DFT results

| Crystal | Space group | System | Method | Remark | Result |
|---|---|---|---|---|---|
| Sr2Pd3ZnGe4 | P-4m2 | -0.5% strain applied along the [001] axis | WC | - | density of states within about 0.2 eV of the Fermi level 0.445 states/eV per atom |
| PtInSi | P4/nmm | -0.75% strain applied along the [110] axis | r2SCAN meta-GGA | - | density of states within about 0.2 eV of the Fermi level 0.292 states/eV per atom; energy relative to the unstrained cell 0.257 meV/atom; uniaxial stress, positive in tension -0.675 GPa |
| Zn3PrBi2 | P-3m1 | - | DFT (PBEsol) | - | density of states within about 0.2 eV of the Fermi level 1.558 states/eV per atom; spin polarisation near the Fermi level 78.64 %; largest spin moment on one atom 2.114 μB |
| Zr2N2Te | P-3m1 | - | r2SCAN meta-GGA | - | density of states within about 0.2 eV of the Fermi level 0.109 states/eV per atom; energy relative to the P63/mmc structure 5.64 meV/atom |
| Sr2Zn3Al5 | P-4m2 | +3% biaxial strain parallel to (110) | r2SCAN meta-GGA | - | density of states within about 0.2 eV of the Fermi level 0.350 states/eV per atom; energy relative to the unstrained cell 12.65 meV/atom; mean in-plane stress, positive in tension 3.216 GPa |
| Ti2Ta2Nb2C3 | C2/m | - | TASK | - | density of states within about 0.2 eV of the Fermi level 0.430 states/eV per atom |
| SrAg4Zn | P-6m2 | +3% biaxial strain in the (0001) plane | HSE06 hybrid DFT | - | density of states within about 0.2 eV of the Fermi level 0.376 states/eV per atom; energy relative to the unstrained cell 8.993 meV/atom; mean in-plane stress, positive in tension 1.970 GPa |
| HfV5 | P2/m | at the lattice parameters of TiV5 | HSE12s | doubtful: it relaxed to a cell whose proportions differ from the given one's by over 8% | density of states within about 0.2 eV of the Fermi level 1.195 states/eV per atom |
| NbCoPtAl | F-43m | - | DFT (PBEsol) | - | density of states within about 0.2 eV of the Fermi level 0.885 states/eV per atom; mean Fermi velocity 2.532 10⁵ m/s; spin polarisation near the Fermi level -50.91 %; largest spin moment on one atom 1.184 μB |
| IrPdGe2Si2 | R-3m | - | DFT-LDA | - | density of states within about 0.2 eV of the Fermi level 0.256 states/eV per atom |
| ThFe2Si2 | I4/mmm | - | DFT-LDA | - | density of states within about 0.2 eV of the Fermi level 0.620 states/eV per atom |
| B27-titanium monoboride | - | -1.2% biaxial strain parallel to (010) | DFT (PBEsol) | - | density of states within about 0.2 eV of the Fermi level 0.492 states/eV per atom; energy relative to the unstrained cell 5.256 meV/atom; mean in-plane stress, positive in tension -6.756 GPa |
| MgZr3C | Pm-3m | - | SCAN | - | density of states within about 0.2 eV of the Fermi level 0.493 states/eV per atom |
| La2PtNi3 | R-3m | - | DFT (PBEsol) | - | density of states within about 0.2 eV of the Fermi level 0.572 states/eV per atom; shear modulus (Hill average) 44.55 GPa; Young's modulus (Hill average) 119.9 GPa; elastic constant C11 189.9 GPa; elastic constant C12 98.14 GPa; elastic constant C13 97.99 GPa |
| CaLaY2Te4 | P2/m | - | DFT (PBEsol) | - | density of states within about 0.2 eV of the Fermi level 0.524 states/eV per atom; shear modulus (Hill average) 27.63 GPa; Young's modulus (Hill average) 71.74 GPa; Poisson's ratio (Hill average) 0.298; longitudinal speed of sound in a polycrystal 3.989 km/s; transverse speed of sound in a polycrystal 2.139 km/s |
| Sr2Mn4Si3Ge | Amm2 | - | HSE06 hybrid DFT | - | density of states within about 0.2 eV of the Fermi level 0.378 states/eV per atom; spin polarisation near the Fermi level 5.00 %; largest spin moment on one atom 3.636 μB |
| In2Ga2AsSb3 | R-3m | -1.5% strain applied along the [0001] axis | r2SCAN meta-GGA | doubtful | density of states within about 0.2 eV of the Fermi level 0.562 states/eV per atom |
| K2AlF6 | P-3m1 | under an applied pressure of 5 GPa | WC | - | density of states within about 0.2 eV of the Fermi level 1.355 states/eV per atom |
| YSc2Pd3 | P4/mmm | -0.8% biaxial strain in the (001) plane | LAK | - | density of states within about 0.2 eV of the Fermi level 0.596 states/eV per atom |
| PdNb2Se6 | C2/m | - | r2SCAN+D3(BJ) | - | density of states within about 0.2 eV of the Fermi level 0.518 states/eV per atom |
| Ti4MoIr3 | I4/mmm | on the lattice of Hf4MoIr3 | HSE06 hybrid DFT | - | density of states within about 0.2 eV of the Fermi level 0.406 states/eV per atom; shear modulus (Hill average) 43.87 GPa; Young's modulus (Hill average) 115.3 GPa; elastic constant C11 196.9 GPa; elastic constant C12 80.56 GPa; elastic constant C13 34.46 GPa |
| Ba4Ga3Pb | Pmm2 | - | DFT (PBEsol) | - | density of states within about 0.2 eV of the Fermi level 1.060 states/eV per atom |
| Nb2Cr3Fe | R-3m | - | DFT (PBEsol) | - | density of states within about 0.2 eV of the Fermi level 1.427 states/eV per atom; spin polarisation near the Fermi level 13.43 %; largest spin moment on one atom 0.917 μB |
| rocksalt cadmium oxide | - | - | DFT (PBEsol) | - | density of states within about 0.2 eV of the Fermi level 0.249 states/eV per atom; mean Fermi velocity 2.298 10⁵ m/s |